DFT results

Crystal; Symmetry; System; Theory; Remark; Calculated band gap [eV]; observed
Zr2Mn; I4/mmm; -; hybrid DFT (HSE06); -; 0.00; -
Tl2Ga2Se3S; Fmm2; -; DFT (r2SCAN); -; 0.86; -
CsKMoBr6; F-43m; on the lattice of CsKUBr6; HISS; -; 0.00; -
PdSe5SF2; P1; -; hybrid DFT (HSE06); -; 1.78; -
Mo4Se6TeS; P1; -; rVV10; -; 0.00; -
Ru2Ge3; R-3c; -; PBEsol+DMFT; -; 0.00; Ru2Ge3 (tetragonal (high-temperature), P-4c2): band gap 0.34 eV (high-temperature phase, from resistivity, resistivity vs temperature)
TiNbCo4; R3m; -; DFT (r2SCAN); doubtful; 0.00; -
Mo2Cr2C3; C2/m; at the lattice parameters of Ti2Cr2C3; OFR2; -; 0.00; -
TaSn2; Fddd; -; hybrid DFT (HSE06); -; 0.00; -
Cd5SnS5Se; P3m1; at the lattice parameters of Pb5SnS5Se; hybrid DFT (HSE06); -; 0.91; -
Mn2CoNi9; P4/mmm; -; PBEsol+DMFT; -; 0.00; -
C2N2Se3; Pnma; -; PBE0; -; 3.62; -
Sr6AlGaO2; I4/mmm; -; HISS; -; 0.00; -
La2Ni4CoSi3; P-4m2; +3.6% shear deformation between [100] and [001]; PBEsol+DMFT; -; 0.00; -
C18H12Br4; P-1; -; DSH; doubtful: the k-mesh, or the interpolation on it, may be too coarse; 2.43; -
Ga2Al4Sb3As3; P3m1; -; r2SCANh; -; 1.18; -
RhBiTe; P213; under 3 GPa; mBJ; -; 0.20; -
TiFe2Ga; P4/mmm; -; DFT-PBEsol; -; 0.00; -
HfTi2PdNi3P4; Pm; -1% biaxial strain in the (001) plane; SCAN; -; 0.00; -
CFN; Imm2; -; HSE03; -; 7.28; -
CaAg6Ge2; P4/mmm; ε_biax = -1% in the (001) plane; HSE12s; -; 0.00; -
CoPd; Pmma; ε_biax = +3% in the (001) plane; PBEsol+DMFT; -; 0.00; unstrained Pd0.5Co0.5 (alloy): band gap 0 eV (metallic, no gap)
AgCu2GaSe4; I-42m; -; DFT (r2SCAN); -; 0.00; -
PdAgZnAl; P4/nmm; -; BEEF-vdW; -; 0.00; -
Ti4Se6TeS; P1; on the lattice of Mo4Se6TeS; HSE06+D3(BJ); -; 0.00; -
VSn2S3Te2Se; Cm; at the lattice parameters of TaSn2S3Te2Se; DFT (LDA); -; 0.00; -
CsNaInBi; R3m; -; r2SCAN+D4; -; 0.58; -
C7H13ClN2O5; P21/c; +3.6% shear deformation between [001] and [010]; r2SCAN+D3(BJ); doubtful: the cell may not be fully relaxed; 4.73; -
cubic perovskite SrNbO3; -; under 5 GPa; hybrid DFT (HSE06); -; 0.00; -
potassium hexafluorophosphate; R-3; +5.4% shear deformation between [0001] and [11-20]; evGW0@r2SCAN; -; 13.18; -
Ba3SrFe2Se9; P3m1; -; HSE12s; not the ground state; 0.00; -
NbWPtCu; Pmm2; -; r2SCAN+D3(BJ)-ATM; -; 0.00; -